a-HfO2 (6.7 OH/nm²), reaction O-[C3H9Si]* + ZnEt2 → O-ZnEt* + [C3H9Si]Et (ZnEt2 = diethylzinc) at a full inhibitor layer of (dimethylamino)trimethylsilane (bound by SiMe3(NMe2) + H* → SiC3H9* + C2H7N; 2.5 per nm²), surface cell area 1.19 nm², p = 10 Pa
functional: transition-state theory on HSE06-D3(BJ)//r2SCAN+rVV10
remark: not checked against measurements; one patch of a glass that a learned potential made; with estimated vibrations
log k (base 10, k in s⁻¹) for the surface reaction from the adsorbed state at 250 °C: -9.9

bare TiN(100), reaction CCTBA → Co2(CO)5(C6H10)* + CO* (CCTBA = dicobalt hexacarbonyl tert-butylacetylene) at a full inhibitor layer of butanethiol (bound by BuSH → C4H9S* + ½ H2; 5.6 per nm²), less one molecule per cell,, 1.78 nm² cell, gas at 10 Pa
functional: transition-state theory on optB88-vdW//r2SCAN+rVV10
remark: not checked against measurements; from a constrained structure, not a true saddle; its electronic state is in doubt; the reference layer relaxed to a lower form; with estimated vibrations
log k (base 10, k in s⁻¹) for the surface reaction from the adsorbed state at 250 °C: -34.2

bare W(110) surface, reaction Hf(NMe2)4 → Hf(NMe2)3* + NMe2* (Hf(NMe2)4 = tetrakis(dimethylamido)hafnium) at a full inhibitor layer of pentanenitrile (bound by BuCN → C5H8N* + ½ H2; 2.7 per nm²), surface cell area 1.48 nm², p = 10 Pa
functional: transition-state theory on optB88-vdW//r2SCAN+rVV10
remark: not checked against measurements; with estimated vibrations
log k (base 10, k in s⁻¹) for the surface reaction from the adsorbed state at 250 °C: -10.3

Cu2O(100) with 5.6 bridging OH per nm² (a model of copper's native oxide), carrying the product of O-H* + Ru(EtCp)(NC4H4) → O-Ru(EtCp)* + pyrrole, reaction Ru(EtCp)* + H2 → RuH(EtCp)* + H* (with that H on an atom that held the fragment), 1.43 nm² cell, gas at 10 Pa
functional: transition-state theory on optB88-vdW//r2SCAN+rVV10
remark: not checked against measurements; a lower path may exist; the precursor's own reaction is doubtful; with estimated vibrations
log k (base 10, k in s⁻¹) for the surface reaction from the adsorbed state at 250 °C: 1.0

distorted bare cubic TaN(100) surface, reaction Hf(NMe2)4 → Hf(NMe2)3* + NMe2* (Hf(NMe2)4 = tetrakis(dimethylamido)hafnium) at a full inhibitor layer of aniline (bound by aniline → C6H6N* + ½ H2; 3.9 per nm²), surface cell area 1.54 nm², p = 10 Pa
functional: transition-state theory on optB88-vdW//r2SCAN+rVV10
remark: not checked against measurements; a structure isn't fully relaxed; from a constrained structure, not a true saddle; its electronic state is in doubt; the ideal slab's distortion is peculiar to this cell; with estimated vibrations
log k (base 10, k in s⁻¹) for the surface reaction from the adsorbed state at 250 °C: -31.6

hydroxylated monoclinic ZrO2(-111), with 4.5 bridging OH per nm², carrying the product of O-H* + Ru(dmpd)2 → O-Ru(dmpd)* + Hdmpd, reaction Ru(dmpd)* + H2 → RuH* + Hdmpd, surface cell area 1.33 nm², p = 10 Pa
functional: transition-state theory on ωB97M-V//r2SCAN+rVV10
remark: not checked against measurements; includes a rearrangement of the surface; the precursor's own reaction is doubtful; with estimated vibrations
log k (base 10, k in s⁻¹) for the surface reaction from the adsorbed state at 250 °C: 5.2

bare CoSi2(111) with the surface stacking sequence Si/Co/Si, reaction Hf(NMe2)4 → C8H23HfN4* + H* (by C-H scission; Hf(NMe2)4 = tetrakis(dimethylamido)hafnium) at a full inhibitor layer of (dimethylamino)trimethylsilane (bound by SiMe3(NMe2) → SiC5H14N* + H*; 2.7 per nm²), surface cell area 1.10 nm², p = 10 Pa
functional: transition-state theory on optB88-vdW//r2SCAN+rVV10
remark: not checked against measurements; from a constrained structure, not a true saddle; with estimated vibrations
log k (base 10, k in s⁻¹) for the surface reaction from the adsorbed state at 250 °C: -31.8

bare Mo(110), reaction Ru(tmm)(CO)3 → Ru(tmm)(CO)2* + CO* (Ru(tmm)(CO)3 = tricarbonyl(trimethylenemethane)ruthenium) at a full inhibitor layer of bis(dimethylamino)dimethylsilane (bound by SiMe2(NMe2)2 → SiC6H17N2* + ½ H2; 2.0 per nm²), 1.54 nm² cell, gas at 10 Pa
functional: transition-state theory on rev-vdW-DF2//r2SCAN+rVV10
remark: not checked against measurements; from a constrained structure, not a true saddle; the inhibitors move aside, over an unknown barrier; the rate leaves out the wait in a deeper state, so may be far too fast; the top may be a constrained point on the way into the layer; with estimated vibrations
log k (base 10, k in s⁻¹) for the surface reaction from the adsorbed state at 250 °C: 10.1

bare Cu(111) surface, reaction [C6H6N]* + SiH2(NEt2)2 → NEt2* + [C6H6N]SiH2(NEt2) (SiH2(NEt2)2 = bis(diethylamino)silane) at a full inhibitor layer of aniline (bound by aniline → C6H6N* + ½ H2; 5.4 per nm²), surface cell area 1.48 nm², p = 10 Pa
functional: transition-state theory on rev-vdW-DF2//r2SCAN+rVV10
remark: not checked against measurements; a higher saddle may lie on the way; a surface atom is drawn up, over an unknown barrier; an unconfirmed saddle; the top may be a constrained point on the way into the layer; with estimated vibrations
log k (base 10, k in s⁻¹) for the surface reaction from the adsorbed state at 250 °C: -11.9

model SiOCH: methylated a-SiO2, 2.8 Si-CH3 nm⁻², 1.4 OH nm⁻², reaction O-H* + Ru(tmm)(CO)3 → O-Ru(CO)3(tmm·H)* (Ru(tmm)(CO)3 = tricarbonyl(trimethylenemethane)ruthenium) at a full inhibitor layer of 1,3-diisopropylimidazol-2-ylidene (bound by IiPr + H* → C9H17N2*; 0.7 per nm²), surface cell area 1.45 nm², p = 10 Pa
functional: transition-state theory on optB88-vdW//r2SCAN+rVV10
remark: not checked against measurements; one patch of a glass that a learned potential made; the slab may have a lower form; with estimated vibrations
log k (base 10, k in s⁻¹) for the surface reaction from the adsorbed state at 250 °C: -12.1

bare Pt(111) surface, reaction [C4H7O]* + MoCl5 → Cl* + [C4H7O]MoCl4* at a full inhibitor layer of butanal (bound by butanal → C4H7O* + ½ H2; 5.4 per nm²), surface cell area 1.67 nm², p = 10 Pa
functional: transition-state theory on optB88-vdW//r2SCAN+rVV10
remark: not checked against measurements; an unconfirmed saddle; the adsorbed precursor is ionized, so this holds only at about one per cell; the reference layer relaxed to a lower form; with estimated vibrations
log k (base 10, k in s⁻¹) for the surface reaction from the adsorbed state at 400 °C: -5.5

a-Si2N2O (NH2: 1.7 nm⁻², OH: 3.4 nm⁻², NH: 3.4 nm⁻²), reaction O-H* + MoOCl4 → O-MoCl4(OH)*, surface cell area 1.18 nm², p = 10 Pa
functional: transition-state theory on rev-vdW-DF2//r2SCAN+rVV10
remark: this method missed its lab check on sticking probabilities; a lower path may exist; its edge-sharing tetrahedra may be unusually reactive; one patch of a glass that a learned potential made; the slab has a lower form; with estimated vibrations
log k (base 10, k in s⁻¹) for the surface reaction from the adsorbed state at 250 °C: 2.7

bare Ru(10-10) surface, reaction Hf(NMe2)4 → Hf(NMe2)3* + NMe2* (Hf(NMe2)4 = tetrakis(dimethylamido)hafnium), surface cell area 0.92 nm², p = 10 Pa
functional: transition-state theory on optB88-vdW//r2SCAN+rVV10
remark: r2SCAN+rVV10 missed its lab check on sticking probabilities; crowded by its periodic images; its electronic state is in doubt; r2SCAN+rVV10's magnetism here may be an artefact; with estimated vibrations
log k (base 10, k in s⁻¹) for the surface reaction from the adsorbed state at 250 °C: 7.2

bare Co(0001) surface, reaction [C4H9O3P]H* + MoCl5 → [C4H9O3P]MoCl4* + HCl at a full inhibitor layer of butylphosphonic acid (bound by BuPO3H2 → PC4H10O3* + ½ H2; 5.4 per nm²), surface cell area 1.47 nm², p = 10 Pa
functional: transition-state theory on rev-vdW-DF2//r2SCAN+rVV10
remark: not checked against measurements; from a constrained structure, not a true saddle; the adsorbed precursor is ionized, so this holds only at about one per cell; with estimated vibrations
log k (base 10, k in s⁻¹) for the surface reaction from the adsorbed state at 400 °C: -27.3

amorphous Si3N4 surface with 4.3 NH2 nm⁻² and 4.3 NH nm⁻², reaction Ru(tmm)(CO)3 → Ru(tmm)(CO)2* + CO (Ru(tmm)(CO)3 = tricarbonyl(trimethylenemethane)ruthenium) at a full inhibitor layer of pinacolborane (bound by HBpin + H* → BC6H12O2* + H2; 1.7 per nm²), surface cell area 1.16 nm², p = 10 Pa
functional: transition-state theory on rev-vdW-DF2//r2SCAN+rVV10
remark: not checked against measurements; from a constrained structure, not a true saddle; its edge-sharing tetrahedra may be unusually reactive; one patch of a glass that a learned potential made; the constraint may raise the top; the slab has a lower form; with estimated vibrations
log k (base 10, k in s⁻¹) for the surface reaction from the adsorbed state at 250 °C: -16.6

Si0.5Ge0.5(100) terminated with OH on the Si atom and H on the Ge atom of every dimer, on alternate sides of the row, reaction Ge-H* + MoOCl4 → Ge-MoOCl3* + HCl, surface cell area 1.22 nm², p = 10 Pa
functional: transition-state theory on optB88-vdW//r2SCAN+rVV10
remark: r2SCAN+rVV10 missed its lab check on sticking probabilities; an electron probably moves on adsorption; one random arrangement of the alloy; with estimated vibrations
log k (base 10, k in s⁻¹) for the surface reaction from the adsorbed state at 250 °C: 3.7

OH- and H-passivated Si(100)-(2×1) with one of each on every dimer and the OH groups lined up on a single side of the row, reaction Si-H* + Hf(NEtMe)4 → Si-Hf(NEtMe)3* + HNEtMe (Hf(NEtMe)4 = tetrakis(ethylmethylamido)hafnium), surface cell area 1.18 nm², p = 10 Pa
functional: transition-state theory on optB88-vdW//r2SCAN+rVV10
remark: r2SCAN+rVV10 missed its lab check on sticking probabilities; crowded by its periodic images; with estimated vibrations
log k (base 10, k in s⁻¹) for the surface reaction from the adsorbed state at 250 °C: 2.9

a-Al2O3 (7.2 OH/nm²), reaction O-H* + MoO2Br2 → O-MoO2Br* + HBr at a full inhibitor layer of aniline (bound by aniline + OH* → C6H6N* + H2O; 4.5 per nm²), surface cell area 1.11 nm², p = 10 Pa
functional: transition-state theory on HSE06-D3(BJ)//r2SCAN+rVV10
remark: not checked against measurements; from a constrained structure, not a true saddle; one patch of a glass that a learned potential made; the slab has a lower form; the top may be a constrained point on the way into the layer; with estimated vibrations
log k (base 10, k in s⁻¹) for the surface reaction from the adsorbed state at 400 °C: 0.7

hydroxylated wurtzite ZnO(0001), with 5.6 bridging OH per nm², reaction HfCl4 → HfCl3* + Cl* at a full inhibitor layer of (dimethylamino)trimethylsilane (bound by SiMe3(NMe2) + H* → SiC3H9* + C2H7N; 2.8 per nm²), 1.44 nm² cell, gas at 10 Pa
functional: transition-state theory on optB88-vdW//r2SCAN+rVV10
remark: not checked against measurements; the polar slab has an unscreened field; with estimated vibrations
log k (base 10, k in s⁻¹) for the surface reaction from the adsorbed state at 250 °C: -0.2

amorphous MoO3 with 4.1 OH/nm² (model of the native oxide on Mo), reaction [C4H9S]* + Ru(tmm)(CO)3 → [C4H9S]Ru(tmm)(CO)2* + CO (Ru(tmm)(CO)3 = tricarbonyl(trimethylenemethane)ruthenium) at a full inhibitor layer of butanethiol (bound by BuSH + OH* → C4H9S* + H2O; 4.1 per nm²), less one molecule per cell,, surface cell area 1.46 nm², p = 10 Pa
functional: transition-state theory on HSE06-D3(BJ)//r2SCAN+rVV10
remark: not checked against measurements; from a constrained structure, not a true saddle; one patch of a glass that a learned potential made; with estimated vibrations
log k (base 10, k in s⁻¹) for the surface reaction from the adsorbed state at 250 °C: -5.1

clean (001) surface of C54-TiSi2, reaction Hf(NMe2)4 → C8H23HfN4* + H* (by C-H scission; Hf(NMe2)4 = tetrakis(dimethylamido)hafnium) at a full inhibitor layer of butylphosphonic acid (bound by BuPO3H2 → PC4H10O3* + H*; 3.8 per nm²), less one molecule per cell,, surface cell area 1.57 nm², p = 10 Pa
functional: transition-state theory on optB88-vdW//r2SCAN+rVV10
remark: not checked against measurements; the slab has a lower form; with estimated vibrations
log k (base 10, k in s⁻¹) for the surface reaction from the adsorbed state at 250 °C: -1.1

wurtzite CoO(0001) with 5.7 bridging OH per nm² (a model of cobalt's native oxide), reaction RuCpEt(CO)2 → C9H9O2Ru* + H* (by C-H scission; RuCpEt(CO)2 = dicarbonyl(cyclopentadienyl)(ethyl)ruthenium), 1.40 nm² cell, gas at 10 Pa
functional: transition-state theory on HSE06-D3(BJ)//r2SCAN+rVV10
remark: r2SCAN+rVV10 missed its lab check on sticking probabilities; a lower path may exist; with estimated vibrations
log k (base 10, k in s⁻¹) for the surface reaction from the adsorbed state at 250 °C: 0.6